First-principles data

[r²SCAN] CuNiCo (#129): d ln μ/d ln V of the magnetic moment μ = 0.49, K = 199 GPa
[r²SCAN] Ag2Pd5Mn (#139): d ln μ/d ln V of the magnetic moment μ = 0.29, K = 149 GPa
[r²SCAN] Pd5FeS (#123): d ln μ/d ln V of the magnetic moment μ = 0.27, K = 163 GPa
[r²SCAN] Ag2Gd (#139): d ln μ/d ln V of the magnetic moment μ = 0.04, K = 77.9 GPa
[r²SCAN] Sc4CoPd2 (R-3m): d ln μ/d ln V of the magnetic moment μ = 2.38, K = 91.6 GPa
[r2SCAN+rVV10] MnZnTe2 (#160): d ln μ/d ln V of the magnetic moment μ = 0.18, K = 46.6 GPa
[r²SCAN] Ba12Pd6Bi (Im-3): d ln μ/d ln V of the magnetic moment μ = 0.26, K = 18.3 GPa
[r²SCAN] AgRuO4 (I-4): d ln μ/d ln V of the magnetic moment μ = 0.48, K = 13.3 GPa